O₂ adsorbed on δ-Ni₂Si(100) (b < a < c setting) with Ni termination
functional: RPBE//rev-vdW-DF2
remark: the same calculation in rev-vdW-DF2 missed its lab check; some starts fell apart, so it may be short-lived
ΔE_ads (negative for stable adsorption): -1.15 eV
E_form using H₂O gas and H₂ gas as references: 3.57 eV

GaInO₄Zn (#160), B atom occupying a Ga lattice site (B_Ga), 1×10²⁰ cm⁻³ of off-center boron in the +2 charge state, ordered host model, no scattering by free electrons or holes, mean over crystal directions
functional: r2SCAN + T-matrix and Boltzmann transport
remark: this method missed its lab check on dopants that give free carriers; the real, disordered material conducts heat much less well
lattice thermal conductivity κL at 300 K in the mass-only approximation for defect scattering: 24.0 W/(m·K)

Ru(0001) with one hcp-bound O atom per four top-layer Ru atoms (2×2 periodicity), Si atom (bonded to C and 3 Cl) of intact adsorbed Si(nPr)Cl3, θ = 0.99 nm⁻²
functional: r2SCAN+rVV10
remark: at best metastable, as a reacted form is lower
Si-C bond distance: 1.85 angstrom
shortest Si–Cl bond length: 2.03 angstrom
d_max(Si–Cl): 2.11 angstrom
vertical offset Δz from the highest non-H atom of the pre-adsorption surface: 2.7 angstrom

PtSi (#62), freestanding [100]-oriented nanowire, 0.64 nm in diameter,, wire stoichiometry Pt₆Si₆, 12 atoms in the 1D unit cell, temperature 300 K, axial current flow
functional: RPBE on rescaled r2SCAN geometries
remark: not checked against measurements; partly reconstructed from the ideal cut
ballistic conductance Gb with EF shifted by -0.2 eV: 1.35 G₀
ballistic conductance Gb with EF shifted by -0.1 eV: 0.230 G₀
ballistic conductance Gb with EF shifted by +0.1 eV: 0.326 G₀
ballistic conductance Gb with EF shifted by +0.2 eV: 1.74 G₀